Calculated properties

A Ga atom (bonded to 4 O; 3.90 Å from the defect) at interstitial H (charge -1; as a hydroxyl; nearest metals Zn at 2.3 Å, Ga at 2.5 Å, In at 2.7 Å, In at 3.0 Å and Ga at 3.1 Å) in amorphous phase of In-Ga-Zn-O with 2:3:1 cation stoichiometry was studied in r2SCAN meta-GGA (remark: not checked against measurements; a learned potential made the glass; it may ionize in a larger cell; metals trap two of the electrons, and in HSE06 such forms are almost never as stable as charge +1; includes a lasting rearrangement of the glass; without the cell's charged background, about 0.2 eV higher per unit of positive charge; with the core hole its sign may differ), where its initial-state contribution to the Ga 1s binding energy shift from the average over Ga atoms in the defect-free film equals -0.11 eV and its initial-state Ga 1s core-level binding energy shift relative to the same atom in the defect-free structure equals -0.07 eV.
Within ωB97X-D3(BJ), the gas-phase silylation Hf(N(CH3)2)3Cp + SiH4 → Hf(N(CH3)2)2(SiH3)Cp + HN(CH3)2 is found to have a reaction entropy change ΔS at 298 K and a pressure of 1 bar of 33.3 J/(mol K) and a zero-point energy correction to the reaction enthalpy of 11.5 kJ mol⁻¹.
diffusion of the substitutional Zn–V_Ni complex along the [1-10]-axis Σ3 (111) symmetric tilt grain boundary of NiAl (CsCl type) was studied in r2SCAN meta-GGA (remark: not checked against measurements; a lower path may exist), where its energy barrier to migration along [1-10] equals 2.59 eV, its energy barrier to migration along [11-2] equals 2.59 eV, its migration barrier along the easiest direction, referenced to bulk equals -0.23 eV and its migration barrier in the easiest direction minus the bulk's, plus the segregation energy equals -0.95 eV.
Within G0W0@ωB97X-D3(BJ)//ωB97X-D3(BJ), gaseous NbF5(PMe3) (name: pentafluoro(trimethylphosphine)niobium) (remark: not checked against measurements) is found to have an IE of occupied level 1, numbered from the top with degenerate levels merged of 10.4 eV, an IE of occupied level 2, numbered from the top with degenerate levels merged of 12.9 eV, an IE of occupied level 3, numbered from the top with degenerate levels merged of 13.7 eV, an IE of occupied level 4, numbered from the top with degenerate levels merged of 14.3 eV, an IE of occupied level 5, numbered from the top with degenerate levels merged of 14.3 eV and an IE of occupied level 6, numbered from the top with degenerate levels merged of 14.6 eV.
the first transition state of the Si-N bond-breaking wet-etch reaction of SiF3-NHSiH3 (SiN_x cluster model) with aqueous HF2⁻ (6 further explicit waters, etchant at 1 mol/L, associative path; at this point: Si-O forms) was studied in B3LYP-D4/C-PCM (remark: the vibrations don't confirm a saddle), where its distance between the central Si and the leaving N equals 1.663 angstrom, its magnitude of the unstable-mode frequency equals 18 cm-1, its Si···O distance for the bond being formed equals 3.370 angstrom and its ∠(incoming group···central atom–leaving group) equals 75 degrees.
A defect pair of a Ba-for-Hf substitution and a missing O atom in monoclinic hafnia (P21/c) (charge +1, spin 1/2, on the O site with 3 Hf at a mean 2.08 Å, about C1 symmetry, nucleus: Hf with 7 O at 2.05 to 2.19 Å, 2.07 Å from the atom with the most spin) was studied in HSE06 hybrid DFT (remark: this charge is never the stable one), where its Voronoi spin population of the atom equals -0.021 electrons, its local s-channel spin population (PAW-sphere projection) equals -0.001 electrons, its site-projected net spin of p character (PAW sphere) equals -0.001 electrons and its atomic d spin population ρd (PAW sphere) equals -0.022 electrons.
Within DFT (PBEsol), Cl diffusion along the Σ = 9 (114)[1-10] symmetric tilt boundary in body-centered cubic Mo (remark: the same calculation in r2SCAN missed its lab check) is found to have a [1-10] diffusion activation energy, migration plus any defect formation of 1.23 eV, a [22-1] diffusion activation energy, migration plus any defect formation of 3.07 eV, a minimum activation energy over directions, referenced to bulk diffusion of -1.93 eV and an activation energy in the easiest direction minus the bulk value, plus the segregation energy of -4.25 eV.
Within ωB97M-V/SMD//B3LYP-D4 with no outer waters and a literature proton hydration energy, the reaction [Au(CH3N5)(OH)(H2O)2]²⁺ ⇌ [Au(CH3N5)(OH)2(H2O)]⁺ + H⁺ in aqueous solution (ligand, in any protonation state: 5-aminotetrazolate) (remark: this method missed its lab check; the method's mean absolute error on like measurements is 4.1 log units) is found to have a pK_a at 25 °C of -9.6 and a standard reaction Gibbs energy at 25 °C of -54.9 kJ mol⁻¹.
Within DD-r2SCAN + one-dimensional multiphonon theory with HSE06 coupling, a B-for-Si substitution in 3C-silicon carbide (F-43m) (total magnetization (μB): 1 for q = 0, 0 for q = -1) (remark: from an extrapolated curve; near or past the s-wave limit, so it only shows fast capture; such values missed their lab check badly, and real capture can be far faster) is found to have a σp(T = 300 K) for direct multiphonon capture of a hole at a defect of charge -1 of 1.3e-12 cm².
an isolated In adatom on the bare AlN(10-10) surface was studied in transition-state theory on HSE06//r2SCAN+rVV10 with r2SCAN+rVV10's prefactor (remark: the same calculation in r2SCAN+rVV10 missed its lab check on barriers; only a scale, as the barrier is under 3 kT), where its per-path rate constant for hopping in the lowest-barrier direction at 400 °C equals 1.1e+11 s⁻¹.
Within RPBE//rev-vdW-DF2, the dissociation of adsorbed HCl into adsorbed Cl and H on the Si-terminated (112) surface of tetragonal WSi2 at an initial nitrogen coverage of 7.2 atoms/nm² (1.24 nm² surface supercell) (remark: the surface itself rearranges; an adsorbed state may be short-lived; the saddle has no imaginary mode on a rigid slab) is found to have an activation barrier relative to the adsorbed reactant of 0.25 eV.
the reaction tmm* → CH2C(CH)CH2* + H* on Al/Ru-terminated RuAl(110) (tmm: trimethylenemethane) was studied in RPBE//rev-vdW-DF2 (remark: not checked against measurements), where its ΔrE for separately adsorbed species equals 0.11 eV.
An O atom (neighbours Zn at 2.04 Å (which has 5 O), In at 2.11 Å (6 O), In at 2.18 Å (3 O), In at 2.23 Å (6 O); 3.4 Å from the defect) at an O vacancy (charge 0; the missing O was bonded to 2 In and 2 Zn; nearest metals In at 1.4 Å, Zn at 1.7 Å, In at 2.6 Å, Zn at 2.7 Å and Zn at 3.0 Å) in amorphous indium-zinc oxide (1:1 In:Zn) was studied in r2SCAN with half a core hole (remark: such values missed their lab check; a learned potential made the glass; it may ionize in a larger cell), where its defect-induced shift of the same atom's O K-edge onset equals -0.32 eV and its change in oxygen K-edge X-ray absorption centroid energy from that of the same atom without the defect equals 0.08 eV.
An O atom (bonded to 3 Ga; 3.04 Å from the defect) at an O vacancy holding one H (charge -1; as H on metal; the missing O was bonded to 1 In and 2 Ga; nearest metals Ga at 1.6 Å, In at 1.7 Å, Ga at 2.2 Å, Ga at 3.3 Å and In at 3.4 Å) in amorphous indium-gallium oxide (1:5 In:Ga) was studied in r2SCAN meta-GGA (remark: not checked against measurements; a learned potential made the glass; metals trap two of the electrons, and in HSE06 such forms are almost never as stable as charge +1; includes a lasting rearrangement of the glass; without the cell's charged background, about 0.2 eV higher per unit of positive charge; with the core hole its sign may differ), where its initial-state contribution to the O 1s binding energy shift from the average over O atoms in the defect-free film equals -0.34 eV and its initial-state O 1s core-level binding energy shift relative to the same atom in the defect-free structure equals 0.01 eV.
An H atom (of a hydroxyl; nearest O at 0.971 and 2.10 Å; its O has Ga at 1.93 Å (which has 5 O), Zn at 2.18 Å (5 O), Zn at 2.24 Å (5 O)) at interstitial H (charge +1; as a hydroxyl; nearest metals Ga at 2.3 Å, Zn at 2.6 Å, Zn at 2.6 Å, Ga at 3.0 Å and Zn at 3.3 Å) in amorphous Ga-Zn oxide (Ga:Zn = 2:1) was studied in r2SCAN meta-GGA (remark: such values missed their lab check, which had only other elements; a learned potential made the glass), where its ²H quadrupole coupling constant C_Q equals 0.284 MHz and its quadrupole asymmetry parameter η equals 0.04.
perovskite BaZrO3 with 2 substitutional Nd_Ba and 1 V_Ba in 8 formula units (lowest-energy arrangement found, fully relaxed cell, space group Pmm2, pseudocubic a ≤ b ≤ c) was studied in r2SCAN+rVV10 (remark: not checked against measurements; includes local shifts around the defects), where its mean Zr polar displacement ⟨ua⟩ equals 0.066 angstrom, its average Zr polar off-centering along b equals 0.000 angstrom and its average polar displacement of Zr along c equals 0.000 angstrom.
An O atom (bonded to 1 In and 3 Zn; 3.21 Å from the defect) at an O vacancy (charge 0; the missing O was bonded to 1 In and 3 Zn; nearest metals In at 1.4 Å, Zn at 1.9 Å, Zn at 2.0 Å, Zn at 2.2 Å and Zn at 3.2 Å) in amorphous phase of In-Ga-Zn-O with 2:1:3 cation stoichiometry was studied in HSE06 on r2SCAN geometries (remark: such values missed their lab check; a learned potential made the glass), where its ¹⁷O quadrupole coupling C_Q (eQV_zz/h) equals 2.84 MHz.
Within RPBE//r2SCAN+rVV10, the etch step Br2(g) → Br (on 1 As) + Br (on 1 In) (Br2 breaking its Br-Br bond) on uncovered InAs (110) crystal face (1.57 nm² supercell) (remark: not checked against measurements) is found to have a reactant adsorption energy (negative if bound) of -0.36 eV and an E(product) − E(separated reactants) of -1.64 eV.
Sb on Zn's site in ZnTe (F-43m) (net spin 1 μB at charge 0 and 0 μB at charge -1) was studied in HSE06 hybrid DFT (remark: such energies were too low in their lab check), where its vertical emission energy for radiative capture of an electron by the defect in charge state 0 equals 0.17 eV, its E_abs for electron photoemission to the conduction band from q = -1 (vertical) equals 1.35 eV, its vertical emission energy for radiative hole capture at charge state -1 equals 0.90 eV and its vertical excitation energy from the VBM to the defect level, initial charge state 0 equals 2.08 eV.
Within BEEF-vdW on rev-vdW-DF2 geometries, an ordered monolayer of the thiol C11H24OS (R-SH → RS* + ½ H2, R = 11-hydroxyundecyl) on bare Ir(111) substrate (molecules packed at 4.49 per nm², 2 to a cell) (remark: not checked against measurements; a thicker slab probably binds a little more strongly) is found to have an energy change per molecule on reaction of the gas with the uncoated surface (negative if energy is released) of -2.10 eV.
Within r2SCAN+rVV10, the band of the symmetric C-H stretch of CH2 bonded to two C (2 modes per cell) at the reacting site after the step O-H* + SiMe3(NC4H8) → O-SiMe2(NC4H8)* + CH4 on amorphous SiO2 surface model (OH coverage = 4.1 nm⁻²) (1.5 nm² supercell) (remark: one small patch, and a learned potential made the glass; the product may have lower forms) is found to have an average length of the stretching bonds of 1.095 angstrom and a Cartesian interatomic force constant along the bond of 29.4 eV/Å².
The etch step *W + *NH2 + HF(g) → *W-F + NH3(g) (HF turning NH2 into NH3; once the site has reacted with 2 HF) on bare tetragonal W2N(001), of the β-Mo2N type (surface unit cell of 1.46 nm²) was studied in r2SCAN+rVV10 (remark: not checked against measurements; a better way to the gas may need less; a higher saddle may lie on the way; the surface is metastable, as it has a lower form), where its highest overall barrier between any state and a later state, with the desorption step counted equals 1.96 eV.
Intact adsorbed N2 on distorted cubic TaN(100) without adsorbates (coverage 0.65 × 10¹⁴ cm⁻²) was studied in r2SCAN on r2SCAN+rVV10 geometries (remark: the thin slab distorts; the surface is metastable, as it has a lower form), where its WF after adsorption equals 3.60 eV.
A C atom (in C4H12NSi; bonded to 3 H and C; one of 2 alike) of the adsorbed product of the step O-H* + SiH2(NEt2)2 → O-SiH2(NEt2)* + HNEt2 on hydroxylated anatase TiO2 (001) facet with 4.7 singly coordinated OH groups per nm² (coverage 0.78 × 10¹⁴ cm⁻²) was studied in r2SCAN ΔSCF on r2SCAN+rVV10 geometries (remark: not checked against measurements; the real surface's full reconstruction is left out; the product may have lower forms), where its C 1s BE shift relative to C bonded to 3 H and C in isolated gas-phase BDEAS equals -0.38 eV, its initial-state part of the C 1s shift (relative to C bonded to 3 H and C in gaseous SiH2(NEt2)2) equals 0.34 eV and its final-state (screening) part of the C 1s shift (relative to C bonded to 3 H and C in gaseous SiH2(NEt2)2) equals -0.72 eV.